DFT results

LaYAl₂O₆ [#164] / PBEsol / CBM effective mass 0.40 m₀
Ba2ZrSnO6 [Fm-3m], +2.4% shear strain between [001] and [110] / r2SCAN (remark: doubtful) / CBM effective mass 0.46 m₀
Mo₂SSe₃ [#44], (010) in-plane biaxial strain of +2% / r2SCAN+D3(BJ) / CBM effective mass 0.61 m₀
C (carbon) [#227] / r2SCAN / CBM effective mass 0.38 m₀; vs experimental value: electron mass 0.386 m_e (diamond, single crystal, conductivity, time-resolved cyclotron resonance)
LiAsF₆ (lithium hexafluoroarsenate) [#148], cell parameters taken from LiPF₆ / PBE+D3 / CBM effective mass 1.28 m₀
In₂SeS [#31], (001) in-plane biaxial strain of -0.8% / PBE+D3 / CBM effective mass 0.29 m₀
Tl₂LiBiCl₆ [#123] / PBE / CBM effective mass 0.20 m₀
SrCaHf₂O₆ [#121], (001) in-plane biaxial strain of -1.2% / PBEsol / CBM effective mass 0.86 m₀
orthorhombic ZnGeN2 [Pna21], +1.5% biaxial strain in the (001) plane / PBEsol / CBM effective mass 0.17 m₀
ZrSiO₄ (zirconium silicate) [#44] / PBE / CBM effective mass 0.68 m₀
Pb₄Al₂TaNbO₁₂ [#139] / r2SCAN+rVV10 (remark: doubtful) / CBM effective mass 0.44 m₀
V₂MoO₈, 2D sheet, uniaxial strain of +1% parallel to the shortest primitive vector / LDA / CBM effective mass 0.90 m₀